1. L12 Cu3Au [Pm-3m]: r²SCAN G 52 GPa, tensile modulus 140 GPa [experiment: Cu3Au (fcc, Fm-3m): Young's modulus = 114.74 GPa (polycrystal)]
2. AgHg2BS4 [Pmn2_1, orthorhombic]: r²SCAN G 22 GPa, tensile modulus 58 GPa
3. Ni3(Se2O7)(SeO4)2 [C2/c, monoclinic]: r2SCAN+U+rVV10 G 32 GPa, tensile modulus 81 GPa
4. LaZr4SbN2 [Cmcm]: r²SCAN G 59 GPa, tensile modulus 152 GPa